Calculated properties

rhombohedral ZnHgSeTe (space group R3m, no. 160) | DFT (PBEsol) | unit cell dimension a 4.315 angstrom | unit-cell edge length c 21.03 angstrom | crystallographic density Dx 6.945 g/cm^3 | mean nearest-neighbour distance 2.538 angstrom | mean separation ⟨d⟩ between mercury and its 4 closest neighbors 2.694 angstrom
Cr2S2Se, two-dimensional crystal, 2L, θ = 0°, S aligned over a deeper S atom | PBE+D3(BJ) | unit cell dimension a 3.403 angstrom | mean nearest-neighbour distance 2.247 angstrom | vertical height h between the lowest and highest atoms 16.17 angstrom | distance between the centres of the two layers 9.457 angstrom
WSeTe, two-dimensional crystal, bilayer, parallel stacking, Se above a hollow site | rVV10 | unit cell dimension a 3.472 angstrom | mean nearest-neighbour distance 2.646 angstrom | vertical height h between the lowest and highest atoms 10.43 angstrom | distance between the centres of the two layers 6.902 angstrom
CuAl2S4 (copper aluminum sulfide), two-dimensional crystal, 180°-twisted bilayer, S-on-S stacking | PBE+D3(BJ) | unit cell dimension a 3.545 angstrom | mean nearest-neighbour distance 2.259 angstrom | vertical height h between the lowest and highest atoms 21.62 angstrom | distance between the centres of the two layers 12.49 angstrom
GeScSbSe4, two-dimensional crystal, bilayer, 0° twist, Se atop Se | PBE+D3(BJ) | unit cell dimension a 3.864 angstrom | mean nearest-neighbour distance 2.673 angstrom | vertical height h between the lowest and highest atoms 23.33 angstrom | distance between the centres of the two layers 13.42 angstrom
MoSeTe, sheet, two layers, parallel, Se over a hollow | PBE+D3(BJ) | unit cell dimension a 3.393 angstrom | mean nearest-neighbour distance 2.599 angstrom | vertical height h between the lowest and highest atoms 10.13 angstrom | distance between the centres of the two layers 6.637 angstrom
rhombohedral InGaO3 (indium gallium oxide) (space group R3c, no. 161) | DFT (PBEsol) | unit cell dimension a 5.267 angstrom | unit-cell edge length c 13.81 angstrom | crystallographic density Dx 6.982 g/cm^3 | mean nearest-neighbour distance 1.980 angstrom | mean separation ⟨d⟩ between indium and its 6 closest neighbors 2.184 angstrom
trigonal ordered CdSe0.5Te0.5 (space group P3m1, no. 156) | DFT (PBE) | unit cell dimension a 4.532 angstrom | unit-cell edge length c 7.419 angstrom | crystallographic density Dx 5.429 g/cm^3 | mean nearest-neighbour distance 2.734 angstrom | mean separation ⟨d⟩ between selenium and its 4 closest neighbors 2.724 angstrom
carbon, two-dimensional crystal, bilayer, parallel stacking, C above a hollow site | rev-vdW-DF2 | unit cell dimension a 2.465 angstrom | mean nearest-neighbour distance 1.423 angstrom | vertical height h between the lowest and highest atoms 3.354 angstrom | distance between the centres of the two layers 3.353 angstrom
FeI2, sheet | rev-vdW-DF2 | unit cell dimension a 3.958 angstrom | mean nearest-neighbour distance 2.803 angstrom | vertical height h between the lowest and highest atoms 3.245 angstrom
hexagonal europium digermanide (space group P6/mmm, no. 191) | DFT-LDA | unit cell dimension a 4.281 angstrom | unit-cell edge length c 4.024 angstrom | crystallographic density Dx 7.728 g/cm^3 | mean nearest-neighbour distance 2.710 angstrom | mean separation ⟨d⟩ between europium and its 12 closest neighbors 3.187 angstrom [lab value: EuGe2 (hexagonal, EuGe2 type, P-3m1): density 6.67 g/cm³ (pycnometry)]
monoclinic ordered NbAs0.5P0.5 (space group Cm, no. 8) | DFT (PBE) | unit cell dimension a 12.06 angstrom | length of lattice vector b 3.400 angstrom | unit-cell edge length c 6.842 angstrom | crystallographic density Dx 7.196 g/cm^3 | mean nearest-neighbour distance 2.561 angstrom | conventional-cell β 106.3 °